At the PBEsol level, Sr2LiCuP2 (space group Pmm2) (1 + 1 superlattice) shows a G_VRH of 39.13 GPa, an E_VRH of 95.57 GPa, a Poisson's ratio (Voigt–Reuss–Hill average) of 0.221, a v_L (polycrystal) of 5.178 km/s, a S-wave velocity of the polycrystalline material of 3.098 km/s and a Debye temperature from elastic constants of 370.6 K.